Calculated properties

Compound & Case & Theory & Remark & Result \\
\hline
a-HfO$_2$ with a surface OH coverage of 6.7 per nm² & reaction O-H* + Mo(NMe2)4 → O-Mo(NMe2)3* + HNMe2 (Mo(NMe2)4 = tetrakis(dimethylamido)molybdenum), 1.19 nm² surface unit cell & HSE06-D3(BJ)//r2SCAN+rVV10 & not checked against measurements; one patch of a glass that a learned potential made; the path was followed in a higher electronic state & reaction energy (from the separated reactants to the adsorbed products) -2.13 eV; desorption energy of the gaseous product 0.72 eV \\
bare TiN(100) & reaction C2H5S2* → C2H4 + HS* + S* at a full inhibitor layer of 1,2-ethanedithiol (bound by ethanedithiol → C2H5S2* + ½ H2; 3.4 per nm²), 1.78 nm² cell & optB88-vdW//r2SCAN+rVV10 & r2SCAN+rVV10 missed its lab check on layers' densities and losses; a structure isn't fully relaxed; the reference surface relaxed to a lower form & activation barrier 1.55 eV \\
bare W(110) & reaction [C4H11O3P]* + Mo(cht)(CO)3 → [C4H11O3P]Mo(cht)(CO)2* + CO (Mo(cht)(CO)3 = tricarbonyl(cycloheptatriene)molybdenum) at a full inhibitor layer of butylphosphonic acid (bound by BuPO3H2 → PC4H10O3* + ½ H2; 5.4 per nm²), 1.48 nm² cell, gas at 10 Pa & transition-state theory on r2SCAN+rVV10 & not checked against measurements; from a constrained structure, not a true saddle; the final products' energy is unknown; with estimated vibrations & log10 of the net rate per site in s⁻¹, ignoring competing reactions (150 °C) -69.0; log10 of the net rate per site in s⁻¹, ignoring competing reactions (250 °C) -56.7; log10 of the net rate per site in s⁻¹, ignoring competing reactions (350 °C) -48.3 \\
clean copper (111) surface & H2O adsorbed on a full inhibitor layer of octylphosphonic acid (bound by OctPO3H2 → PC8H18O3* + ½ H2; 5.4 per nm²), 1.48 nm² surface unit cell & rev-vdW-DF2//r2SCAN+rVV10 & r2SCAN+rVV10 missed its lab check on layers' densities and losses; includes a rearrangement of the surface & molecular adsorption energy (negative if bound) -0.06 eV \\
a-SiO$_2$ with a surface OH coverage of 4.1 per nm² & bis(N,N'-diisopropylacetamidinato)manganese adsorbed on a full inhibitor layer of (dimethylamino)trimethylsilane (bound by SiMe3(NMe2) + H* → SiC3H9* + C2H7N; 2.8 per nm²), 1.45 nm² surface unit cell & r2SCAN+rVV10 & not checked against measurements; one patch of a glass that a learned potential made; the slab has a lower form & molecular adsorption energy (negative if bound) -0.86 eV \\
clean ruthenium (0001) surface & reaction Ru(tmm)(CO)3 → Ru(tmm)(CO)2* + CO* (Ru(tmm)(CO)3 = tricarbonyl(trimethylenemethane)ruthenium) at a full inhibitor layer of phenylphosphonic acid (bound by PhPO3H2 → PC6H6O3* + ½ H2; 1.9 per nm²), less one molecule per cell,, surface cell area 1.57 nm², p = 10 Pa & transition-state theory on r2SCAN+rVV10 & not checked against measurements; from a constrained structure, not a true saddle; no saddle was found; with estimated vibrations & log10 of the forward rate per site in s⁻¹, ignoring the reverse reaction (250 °C) 4.2 \\